Calculated properties

free pair of neutral iron and bromine atoms, spin-polarized (unrestricted), lowest state found | scalar-relativistic r2SCAN | net unpaired electron count at an internuclear distance of 0.6 Å 1 | net unpaired electron count at an internuclear distance of 0.7 Å 1 | net unpaired electron count at an internuclear distance of 0.8 Å 1 | net unpaired electron count at an internuclear distance of 0.9 Å 1 | net unpaired electron count at an internuclear distance of 1 Å 3 | net unpaired electron count at an internuclear distance of 1.1 Å 3
free pair of neutral germanium and iridium atoms, spin-polarized (unrestricted), lowest state found | scalar-relativistic r2SCAN | net unpaired electron count at an internuclear distance of 0.35 Å 3 | net unpaired electron count at an internuclear distance of 0.4 Å 3 | net unpaired electron count at an internuclear distance of 0.45 Å 3 | net unpaired electron count at an internuclear distance of 0.5 Å 1 | net unpaired electron count at an internuclear distance of 0.6 Å 1 | net unpaired electron count at an internuclear distance of 0.7 Å 1
free pair of neutral nitrogen and technetium atoms, spin-polarized (unrestricted), lowest state found | scalar-relativistic r2SCAN | net unpaired electron count at an internuclear distance of 0.15 Å 2 | net unpaired electron count at an internuclear distance of 0.2 Å 0.00 | net unpaired electron count at an internuclear distance of 0.25 Å 0.00 | net unpaired electron count at an internuclear distance of 0.3 Å 0.00 | net unpaired electron count at an internuclear distance of 0.35 Å 0.00 | net unpaired electron count at an internuclear distance of 0.4 Å 0.00
free pair of neutral sodium and rubidium atoms, spin-polarized (unrestricted), lowest state found | scalar-relativistic r2SCAN | net unpaired electron count at an internuclear distance of 1.1 Å 0.00 | net unpaired electron count at an internuclear distance of 1.2 Å 0.00 | net unpaired electron count at an internuclear distance of 1.3 Å 0.00 | net unpaired electron count at an internuclear distance of 1.4 Å 0.00 | net unpaired electron count at an internuclear distance of 1.5 Å 0.00 | net unpaired electron count at an internuclear distance of 1.6 Å 0.00
free pair of neutral yttrium and lanthanum atoms, spin-polarized (unrestricted), lowest state found | scalar-relativistic r2SCAN | net unpaired electron count at an internuclear distance of 0.35 Å 0.00 | net unpaired electron count at an internuclear distance of 0.4 Å 0.00 | net unpaired electron count at an internuclear distance of 0.45 Å 0.00 | net unpaired electron count at an internuclear distance of 0.5 Å 4 | net unpaired electron count at an internuclear distance of 0.6 Å 2 | net unpaired electron count at an internuclear distance of 0.7 Å 4
free pair of neutral magnesium and zinc atoms, spin-polarized (unrestricted), lowest state found | scalar-relativistic r2SCAN | net unpaired electron count at an internuclear distance of 0.2 Å 0.00 | net unpaired electron count at an internuclear distance of 0.25 Å 2 | net unpaired electron count at an internuclear distance of 0.3 Å 2 | net unpaired electron count at an internuclear distance of 0.35 Å 2 | net unpaired electron count at an internuclear distance of 0.4 Å 2 | net unpaired electron count at an internuclear distance of 0.45 Å 2
an isolated pair of neutral Mo and Pb atoms, lowest electronic state found, spin-unrestricted | scalar-relativistic r2SCAN | net unpaired electron count at an internuclear distance of 1 Å 0.00 | net unpaired electron count at an internuclear distance of 1.1 Å 0.00 | net unpaired electron count at an internuclear distance of 1.2 Å 0.00 | net unpaired electron count at an internuclear distance of 1.3 Å 0.00 | net unpaired electron count at an internuclear distance of 1.4 Å 2 | net unpaired electron count at an internuclear distance of 1.5 Å 2
free pair of neutral lithium and cesium atoms, spin-polarized (unrestricted), lowest state found | scalar-relativistic r2SCAN | net unpaired electron count at an internuclear distance of 0.1 Å 0.00 | net unpaired electron count at an internuclear distance of 0.125 Å 2 | net unpaired electron count at an internuclear distance of 0.15 Å 2 | net unpaired electron count at an internuclear distance of 0.2 Å 2 | net unpaired electron count at an internuclear distance of 0.25 Å 2 | net unpaired electron count at an internuclear distance of 0.3 Å 2
free pair of neutral sulfur and tin atoms, spin-polarized (unrestricted), lowest state found | scalar-relativistic r2SCAN | net unpaired electron count at an internuclear distance of 2 Å 0.00
an isolated pair of neutral C and Hf atoms, lowest electronic state found, spin-unrestricted | scalar-relativistic MP2 (remark: unlike r2SCAN's) | net unpaired electron count at an internuclear distance of 0.25 Å 2 | net unpaired electron count at an internuclear distance of 0.35 Å 2 | net unpaired electron count at an internuclear distance of 0.6 Å 2 | net unpaired electron count at an internuclear distance of 1.2 Å 2
an isolated pair of neutral Fe and Ba atoms, lowest electronic state found, spin-unrestricted | scalar-relativistic PBE0 (remark: unlike r2SCAN's) | net unpaired electron count at an internuclear distance of 0.4 Å 2 | net unpaired electron count at an internuclear distance of 0.5 Å 2 | net unpaired electron count at an internuclear distance of 1.6 Å 2
free pair of neutral manganese and rhenium atoms, spin-polarized (unrestricted), lowest state found | scalar-relativistic r2SCAN (remark: spin-contaminated, so the true ground state's may differ) | net unpaired electron count at an internuclear distance of 1.8 Å 2 | net unpaired electron count at an internuclear distance of 2 Å 2 | net unpaired electron count at an internuclear distance of 2.2 Å 2